{"formula": "cubic NiSi2(221) slab", "sg": "Fm-3m, #225", "case": "outer planes as cut: Ni/Si2/Ni/Si2 at depths of 0.0/0.5/0.9/1.4 Å", "xc": "r²SCAN+rVV10//rev-vdW-DF2", "remark": "not checked against measurements", "surface energy (at mid-range chemical potentials) [J/m2]": 1.72}
{"formula": "brookite TiO2 with 6 Ti replaced by Hf in a cell of 8 formula units", "case": "one SQS supercell, lattice and ions fully relaxed", "xc": "HSE06 on r²SCAN+rVV10 geometries", "remark": "the same calculation in r2SCAN+rVV10 missed its lab check; these methods wrongly put other TiO2 phases below rutile; the brookite cell's phonons weren't tested", "energy relative to the rutile phase [meV per formula unit]": -23.8}
{"formula": "tetragonal MoSi2", "sg": "I4/mmm, #139", "case": "vacancy-mediated Ru diffusion, substitutional on the Mo site, paired with V_Mo", "xc": "DFT-r2SCAN", "Bader charge of Ru (in the lowest state) [e]": -0.76, "magnetic moment of Ru (in the lowest state) [μB]": 0.0, "relaxation volume (in the lowest state) [Å³]": -5.3, "shortest Ru-Si distance (in the lowest state) [Å]": 2.59, "shortest Ru-Mo distance (in the lowest state) [Å]": 3.16}
{"formula": "Sr-doped monoclinic ZrO2 (P21/c) with Sr on 3.12% of cation sites and charge-compensating vacancies on 1.56% of O sites", "case": "coherent with the (111) plane of the polar phase at +3% biaxial strain, in its own most stable orientation, one SQS supercell (Zr31SrO63)", "xc": "r²SCAN+rVV10", "remark": "not checked against measurements", "energy relative to the polar Pca21 film [meV per formula unit]": -36.7}
{"formula": "SiCl4 adsorbed on 4H-SiC(0001) with monolayer H termination of the top Si atoms", "case": "adsorbed as the whole molecule, 1.02 per square nanometre", "xc": "r²SCAN+rVV10", "shortest nonbonded distance from adsorbate Cl to surface H [Å]": 3.15, "largest change in Si-Cl bond length on adsorption [Å]": 0.001}
{"formula": "second intermediate in the aqueous cleavage of the Si-Ge bond of Si(GeH3)2F-GeH3 (a cluster model of SiGe) by water", "case": "3 further explicit waters, in pure water, associative path; at this point: with the bond broken and a new group on the center", "xc": "ωB97M-V/SMD//B3LYP-D4", "intrinsic atomic orbital charge on the central Si [e]": 1.17, "intrinsic atomic orbital charge on the leaving Ge [e]": -0.32, "Si-O Wiberg bond order (new bond)": 0.78}
{"formula": "tetragonal (P42/nmc) HfO2 with Sr on 6.25% of the cation sites and compensating vacancies on 3.12% of the O sites, with the dopants filling adjacent cation planes in turn, normal to the polar phase's b axis", "case": "stress-free, Hf30Sr2O62 cell", "xc": "DFT-PBEsol", "remark": "the same calculation in r2SCAN+rVV10 missed its lab check; the tetragonal cell is distorted, and is tetragonal only on average", "mean static permittivity (at fixed strain)": 31.4, "lowest principal static permittivity (at fixed strain)": 25.7, "middle principal static permittivity (at fixed strain)": 27.7, "highest principal static permittivity (at fixed strain)": 41.0}
{"formula": "surface-bound I2 on silicon-terminated NbSi2(10-12)", "xc": "optB88-vdW//rev-vdW-DF2", "remark": "the same calculation in rev-vdW-DF2 missed its lab check on binding energies; some starts fell apart, so it may be short-lived", "harmonic free energy of adsorption at 10 Pa (200 °C) [eV]": 0.38, "harmonic free energy of adsorption at 10 Pa (300 °C) [eV]": 0.61, "harmonic free energy of adsorption at 10 Pa (400 °C) [eV]": 0.83}
{"formula": "clean (110) facet of W", "case": "MoCl5 adsorbed on a full inhibitor layer of aniline (bound by aniline → C6H6N* + ½ H2; 2.0 per nm²), less one molecule per cell,, 1.48 nm² supercell", "xc": "r²SCAN+rVV10", "remark": "not checked against measurements", "molecular adsorption energy (negative if bound) [eV]": -7.21}
{"formula": "a 4-atom Au cluster on bare TiN(100)", "case": "lowest form found, unreacted with the surface", "xc": "r²SCAN+rVV10", "remark": "this method missed its lab check; a larger cell may hold a lower, longer shape", "energy per atom relative to the bulk metal [eV]": 0.74, "binding energy per atom against free atoms (positive if bound) [eV]": 3.08, "energy to split into adsorbed clusters of 2 and 2 atoms [eV]": 0.84}
{"formula": "Re(0001) with 3.8 Br/nm² on the terrace", "case": "etch step *ReBr2 + *Br → ReBr3(g) (the Re is an adatom, and takes Br from the terrace), 1.05 nm² surface cell", "xc": "r²SCAN+rVV10", "remark": "not checked against measurements; other bonds change too", "reaction energy (to the adsorbed products, before desorption) [eV]": 0.90}
{"formula": "the aqueous cleavage of the Si-Ge bond of SiH(OH)2-GeH3 (a cluster model of SiGe) by OH⁻", "case": "3 further explicit waters, etchant at 1 mol/L, associative path", "xc": "r²SCAN-D4/SMD//B3LYP-D4", "remark": "this method missed its lab check", "Gibbs energy of the reactant complex relative to the separated reactants (25 °C) [kJ/mol]": -17.2, "Gibbs energy of the first transition state relative to the separated reactants (Si-O forms, 25 °C) [kJ/mol]": 31.2, "Gibbs energy of the first intermediate relative to the separated reactants (adduct, 25 °C) [kJ/mol]": 3.0, "Gibbs energy of the second intermediate relative to the separated reactants (with the bond broken and a new group on the center, 25 °C) [kJ/mol]": -50.5, "Gibbs energy of the third transition state relative to the separated reactants (H transfer, 25 °C) [kJ/mol]": -36.6, "Gibbs energy of the product complex relative to the separated reactants (25 °C) [kJ/mol]": -110.2}